1. Mg-La-Pt-Cd compound Mg4La2PtCd (Amm2): N12 energy of formation -0.37 eV/atom
2. MgTaPt6 (P4/mmm): DFT (PBEsol) energy of formation -0.73 eV/atom